Simulation summary

near-interfacial V_O defect containing 2 added H atoms, a-HfO2 on a-SiO2, 0.8 Å deep in a-SiO2, measured from interface 1 by DFT-HSE06 (remark: one site in one model; a nearby site is lower; a lower state of another sort isn't counted; the passivant doesn't stay bonded at the defect; an unsure charge correction; not checked against measurements) → binding energy (positive if bound) relative to 2 separate atoms of interstitial H 4.0 Å into the amorphous SiO2, Fermi level at the VBM of amorphous HfO2 1.00 eV